Calculated properties

compound, symmetry, system, method, remark, result
m-zirconium dioxide, -, "Ge at the Zr position (GeZr), charge -1, spin 1/2, about C1 symmetry, nucleus: O with 3 Zr at 2.08 to 2.19 Å, 2.57 Å from the atom with the most spin", r²SCAN on HSE06 geometries, this charge is never the stable one, oxygen-17 quadrupole coupling constant (QCC) -1.21 MHz; atomic spin population (Voronoi partitioning) 0.041 electrons
gaseous TiF2(NH3), -, name: amminedifluorotitanium, ωB97M-V//ωB97X-D3(BJ), "the singlet is spin-contaminated, so the true gap is probably about twice this", ΔE(triplet → singlet) excluding zero-point energy 0.28 eV
"Si0.5Ge0.5(100) fully covered by OH–Si–Ge–H dimers, with the adsorbates on alternating sides of the row", -, "etch step (*Ge)2(*GeH)Si(OH) + HCl(g) → (*Ge)2(*GeH)SiCl + H2O(g) (HCl replacing OH), at the Si that starts bonded to O at 1.66, Ge at 2.39, Ge at 2.39 and Ge at 2.46 Å, whose 1.66 Å bond breaks, 1.22 nm² cell", HSE06-D3(BJ)//r²SCAN+rVV10, r2SCAN+rVV10 missed its lab check on barriers; one random arrangement of the alloy, "activation energy from the adsorbed state 0.80 eV; transition-state energy minus the sum of the isolated reactant energies 0.33 eV; backward activation energy E_a,b (adsorbed products as reference) 1.03 eV"
alpha-quartz SiO2, P3221, "C on O's site, net spin 1 μB at charge -1 and 0 μB at charge -2", HSE, "one vibration describes it poorly; such barriers missed their lab check, and real ones can be far lower", "classical electron trapping barrier from configuration-coordinate potential energy curves, defect charge -1 before capture 0.03 eV; activation barrier for capture of an electron at charge -1, Marcus model 0.00 eV; Marcus barrier for hole capture in charge state -2 1.59 eV"
clean NiAl(110) surface, -, "F atom (in C4F4; bonded to C; F-C 1.37 Å; one of 2 alike) of reacted hexafluorobutadiene (split into 2 × F (on Al) and C4F4 (on Al and Ni)), coverage 1.08 per nm²", PBEsol ΔSCF on r²SCAN+rVV10 geometries, "its lab check passed, but had no case like this; other products may be lower", binding energy E_b of the fluorine 1s level with respect to the Fermi energy after calibration to one experimental line 685.70 eV
Σ67 (337)[1-10] symmetric tilt grain boundary in diamond-cubic Ge, -, -, r²SCAN, "from thin grains and few k-points, so it can be tenths of an eV off; a lower structure may exist; may depend on the cell's size", highest occupied level vs. bulk VBM -0.27 eV; lowest unoccupied state energy referenced to the bulk conduction-band minimum -0.09 eV
H interstitial in amorphous In-Ga-Zn-O (In:Ga:Zn = 5:1:3), -, "charge -1, as a hydroxyl whose O is bonded to Zn at 2.07 Å, In at 2.19 Å, In at 2.29 Å, with the next O 1.81 Å from H", r²SCAN, a learned potential made the glass; this method's wavenumbers just missed their lab check, harmonic O–H stretch wavenumber 3300 cm-1; O-H bond length 0.987 Å; net atomic charge of H from Bader analysis 0.61 e
intermediate in the aqueous cleavage of the B-O bond of [B(OH)3-OSiH3]⁻ (a cluster model of borosilicate glass) by H3PO4, -, "3 further explicit waters, etchant at 1 mol/L, dissociative path; at this point: with the bond broken and nothing in its place", ωB97M-V/SMD//B3LYP-D4, -, intrinsic atomic orbital (IAO) charge on the B center 0.95 e; leaving O atom charge (IAO) -0.90 e
splitting of surface-bound HI into adsorbed hydrogen and iodine atoms on Ni/Si-terminated NiSi(111), -, -, optB88-vdW//rev-vdW-DF2, the same calculation in rev-vdW-DF2 missed its lab check; the saddle is mainly another motion than the bond's breaking, forward activation barrier from the adsorbed reactant 0.06 eV; transition-state energy referenced to the vapor-phase reactant -0.36 eV
gaseous SiH3(SH), -, name: (sulfanyl)silane, binary-encounter-Bethe (BEB) theory on Hartree-Fock orbitals with an ωB97M-V threshold, not checked against measurements, Maxwellian electron-impact ionization rate coefficient at T_e = 2 eV 2.3e-16 m³/s; Maxwellian electron-impact ionization rate coefficient at T_e = 3 eV 1.9e-15 m³/s; Maxwellian electron-impact ionization rate coefficient at T_e = 5 eV 1.3e-14 m³/s; Maxwellian electron-impact ionization rate coefficient at T_e = 10 eV 6.3e-14 m³/s
CH2NCH* → CH2N* + CH* on Si-terminated tetragonal MoSi2(112), -, -, r²SCAN+rVV10//rev-vdW-DF2, the same calculation in rev-vdW-DF2 missed its lab check; the surface itself rearranges, forward activation barrier from the adsorbed reactant 1.47 eV
CH3C(O)CCHC(CCH)CH(CH)CH2/Ru(10-15), -, -, rev-vdW-DF2, -, minimum adsorbate–surface C–Ru distance 2.07 Å; minimum adsorbate–surface O–Ru distance 1.99 Å; longest carbon-carbon bond length in the adsorbate 1.54 Å; intra-adsorbate C–O bond length 1.34 Å